Computed values

Na$_{2}$Si$_{2}$Se$_{5}$ (space group Cmcm) was studied in r2SCAN+rVV10, where its density equals 3.49 g/cc, its decomposition energy ΔE$_{d}$ (compound minus competing phases) equals -9 meV per atom and its energy of cohesion equals 3.67 eV per atom. Experiment gives Na2Si2Se5 (phase not stated) a density of 3.44 g/cm³ (orthorhombic, calculated from lattice parameters, X-ray).

The $\mathrm{H_{i}}$ defect in Ag$_{3}$TaTe$_{3}$Se (space group R3m) was studied in the study of a defect (r2SCAN, against HSE06's band edges), where its mid-gap defect formation energy in the most favourable chemical-potential limit equals 1.82 eV.

DyICl2 (space group C2/m) was studied in r2SCAN+rVV10, where its density equals 4.39 g/cc and its decomposition energy ΔE$_{d}$ (compound minus competing phases) equals 28 meV per atom.

Hg$_{2}$Nb$_{2}$O$_{7}$ (space group C2/c) was studied in r²SCAN, where its total magnetic moment per atom equals 0.0 μ_B/atom.

Within HSE, Cd$_{2}$Zn$_{2}$PSe$_{2}$Br (space group Pc) is found to have a theoretical smallest direct gap of 2.15 eV and a theoretical band gap with SOC of 2.08 eV.

The (111) surface of (NH4)2C4O4 (space group C2/m) was studied in r2SCAN+rVV10, where its surface formation energy equals 0.2 J/m².

Within r²SCAN, Li$_{2}$Ba$_{2}$Sr$_{2}$Sc$_{2}$HfO$_{8}$Te$_{2}$ (space group I4/mmm) is found to have a K$_{0}$ of 86 GPa.

Sr$_{2}$Ca$_{5}$Zn$_{2}$As$_{2}$Se$_{6}$ (space group P3m1) was studied in r2SCAN+rVV10, where its E$_{f}$ equals -1.8 eV per atom.

SiO$_{2}$ (space group Ibam) was studied in r²SCAN, where its equilibrium crystal shape (ECS) elongation equals 1.04, its flatness of the Wulff polyhedron equals 1.25, its area fraction of the dominant facet family in the Wulff shape equals 32 %, its ⟨γ⟩_Wulff equals 1.71 J/m² and its nanoparticle formation energy (size 5 nm) equals -2.831 eV per atom. Experimentally, SiO2 (amorphous) has a mean surface energy of 0.26 J/m² (296 K, total surface energy, anhydrous, heat of solution).

Within r²SCAN, MgTa2B6 (space group P6/mmm) is found to have a total magnetic moment per atom of 0.0 μ_B/atom.

The (102) surface of Nb5Si3 (space group I4/mcm) was studied in r²SCAN, where its E$_{vac}$ − E$_{F}$ equals 4.1 eV.

Within r²SCAN, KBiO$_{3}$ (space group P-31c) is found to have an E$_{f}$ of -1.3 eV per atom.